First-principles data

Formula  Symmetry  Case  Method  Result  observed
orthorhombic NbPdSi  Pnma  Pt_Pd, 1-in-8 replacement  DFT-r2SCAN  lattice constant a 6.461 Å; lattice parameter b 3.761 Å; lattice parameter c 7.444 Å; avg. dopant–NN distance (4 neighbors) 2.449 Å; relative variation of the volume per atom 0.088 %  -
tetragonal MgCu2SiSe4  I-42m  -  DFT-r2SCAN  lattice constant a 5.677 Å; lattice parameter c 10.88 Å; crystal density 4.693 g/cm3; mean NN distance 2.365 Å; minimum interatomic distance 2.301 Å  MgCu2SiSe4 (orthorhombic, Pmn21): density = 4.676 g/cm³ (single crystal, calculated from X-ray cell)
A15 Cr3Rh  -  Hf_Rh, with 12.5% hafnium  DFT-PBEsol  lattice constant a 4.600 Å; avg. dopant–NN distance (12 neighbors) 2.644 Å; relative variation of the volume per atom 1.762 %  -
La4Pt3Ag  Pmm2  Zn substituting for Ag, 1 in 4  DFT-r2SCAN  lattice constant a 4.011 Å; lattice parameter b 4.644 Å; lattice parameter c 11.18 Å; avg. dopant–NN distance (9 neighbors) 3.088 Å; relative variation of the volume per atom -0.203 %  -
bcc elemental iron  Im-3m  Li_Fe, 1-in-32 replacement  DFT-r2SCAN  lattice constant a 2.867 Å; avg. dopant–NN distance (8 neighbors) 2.469 Å; relative variation of the volume per atom -0.049 %  -
trigonal Zr6IrTe2  P31m  -  DFT-r2SCAN  lattice constant a 7.822 Å; lattice parameter c 3.702 Å  -
CaFeNiSi2  I-4m2  Cr substituting for Fe, 1 in 5  DFT-r2SCAN  lattice constant a 3.988 Å; lattice parameter c 9.813 Å; avg. dopant–NN distance (4 neighbors) 2.420 Å; relative variation of the volume per atom 4.275 %  -
tetragonal anhydrous calcium sulfate  I4_1/a  -  DFT-r2SCAN  lattice constant a 4.855 Å; lattice parameter c 11.60 Å  -
tetragonal CaPd2InGa  P4/nmm  -  DFT-r2SCAN  lattice constant a 4.398 Å; lattice parameter c 10.55 Å; crystal density 7.122 g/cm3; mean NN distance 2.683 Å; minimum interatomic distance 2.442 Å  -
monoclinic WSi7C8  Pm  B_C (site 2 of 8), 1-in-16 replacement  DFT-r2SCAN  lattice constant a 5.451 Å; lattice parameter b 3.104 Å; lattice parameter c 10.29 Å; avg. dopant–NN distance (4 neighbors) 1.923 Å; relative variation of the volume per atom 1.457 %  -
chalcopyrite CuBS2  -  Zr_Cu, 1-in-10 replacement  DFT-r2SCAN  lattice constant a 5.051 Å; lattice parameter c 9.019 Å; avg. dopant–NN distance (4 neighbors) 2.465 Å; relative variation of the volume per atom 2.284 %  -
Ta5Nb4Pt  -  (110) film, about 9 Å thick ({110} on the underlying cubic axes)  DFT-PBEsol  lattice constant a 4.645 Å; lattice parameter b 16.06 Å; mean NN distance 2.728 Å; thickness d from the bottommost to the topmost atom 6.960 Å  -
rhombohedral W7Mo  R-3m  Nb_Mo, 1-in-4 replacement  DFT-r2SCAN  lattice constant a 8.972 Å; lattice parameter c 10.99 Å; avg. dopant–NN distance (8 neighbors) 2.763 Å; relative variation of the volume per atom 0.365 %  -
tetragonal Pt5SnSb  P4/mmm  Pb_Sb, 1-in-4 replacement  DFT-r2SCAN  lattice constant a 4.019 Å; lattice parameter c 7.676 Å; avg. dopant–NN distance (8 neighbors) 2.757 Å; relative variation of the volume per atom 0.702 %  -
orthorhombic InGa3Se4  Pmm2  -  rVV10  lattice constant a 3.909 Å; lattice parameter b 16.31 Å; lattice parameter c 6.789 Å  -
double perovskite Sr2CoReO6  -  -  DFT-PBEsol  lattice constant a 5.500 Å; lattice parameter c 7.939 Å  a = 5.566, c = 7.951 Å (rock-salt-ordered double perovskite)
rhombohedral Co3Al4  R3m  -  DFT-PBEsol  lattice constant a 2.702 Å; lattice parameter c 42.65 Å  -
orthorhombic Ta2Nb4CN5  Pmm2  W_Ta (next to 6 N), 1-in-8 replacement  DFT-r2SCAN  lattice constant a 2.871 Å; lattice parameter b 2.963 Å; lattice parameter c 15.37 Å; avg. dopant–NN distance (6 neighbors) 2.196 Å; relative variation of the volume per atom -0.278 %  -
tetragonal strontium hydride iodide  P4/nmm  Br_I, with 25% bromine  HSE06+D3  lattice constant a 4.228 Å; lattice parameter c 8.687 Å; avg. dopant–NN distance (8 neighbors) 3.262 Å; relative variation of the volume per atom -3.817 %  -
monoclinic YScInN3  C2  -  DFT-r2SCAN  lattice constant a 5.737 Å; lattice parameter b 9.994 Å; lattice parameter c 5.723 Å  -
monoclinic CaYIrZn  C2  -  DFT-r2SCAN  lattice constant a 4.027 Å; lattice parameter b 11.16 Å; lattice parameter c 4.078 Å; crystal density 7.005 g/cm3; mean NN distance 2.766 Å; mean Y–neighbor distance (7 nearest neighbors) 3.022 Å  -
TaCl4  C2/m  Nb substituting for Ta, 1 in 12  r²SCAN+D3(BJ)  lattice constant a 11.83 Å; lattice parameter b 6.765 Å; lattice parameter c 8.202 Å; avg. dopant–NN distance (6 neighbors) 2.430 Å; relative variation of the volume per atom -0.007 %  -
triclinic K2PbSeTe  P-1  Au_Pb, 1-in-6 replacement  DFT-HSE06  lattice constant a 9.441 Å; lattice parameter b 4.520 Å; lattice parameter c 9.906 Å; average distance from the dopant site to its nearest neighbor 2.439 Å; relative variation of the volume per atom -1.412 %  -
tetragonal NbPd3Zn2  P4/mmm  Ti_Nb, 1-in-4 replacement  DFT-r2SCAN  lattice constant a 2.862 Å; lattice parameter c 10.68 Å; avg. dopant–NN distance (12 neighbors) 2.829 Å; relative variation of the volume per atom -0.476 %  -
ZnGa2O4  I41/amd  Ag substituting for Ga, 1 in 8  DFT-r2SCAN  lattice constant a 5.948 Å; lattice parameter c 8.408 Å; avg. dopant–NN distance (6 neighbors) 2.149 Å; relative variation of the volume per atom 2.254 %  -
CaSbO4  P-1  -  DFT-HSE06  lattice constant a 5.213 Å; lattice parameter b 5.559 Å; lattice parameter c 6.220 Å  -
tetragonal LaPdAgSn2  P4/nmm  -  DFT-r2SCAN  lattice constant a 4.598 Å; lattice parameter c 11.14 Å  -
tetragonal TaW2Mo5  I4/mmm  -  DFT-r2SCAN  lattice constant a 6.342 Å; lattice parameter c 6.337 Å  -
Sc3BiS6  P21/m  -  DFT-HSE06  lattice constant a 10.71 Å; lattice parameter b 3.808 Å; lattice parameter c 10.86 Å; crystal density 4.269 g/cm3; mean NN distance 2.598 Å; cell angle beta (conventional cell) 109.6 °  -
trigonal TiMo3Se2Te6  P3m1  S_Te (site 1 of 6), 1-in-18 replacement  r²SCAN+rVV10  lattice constant a 3.511 Å; lattice parameter c 27.59 Å; avg. dopant–NN distance (3 neighbors) 2.412 Å; relative variation of the volume per atom -1.159 %  -
orthorhombic Y4PtAu3  Pmm2  -  DFT-r2SCAN  lattice constant a 3.763 Å; lattice parameter b 4.617 Å; lattice parameter c 10.77 Å  -
orthorhombic VCu  Pmma  -  DFT-r2SCAN  lattice constant a 4.244 Å; lattice parameter b 2.449 Å; lattice parameter c 4.733 Å; crystal density 7.728 g/cm3; mean NN distance 2.449 Å; mean Cu–neighbor distance (12 nearest neighbors) 2.595 Å  -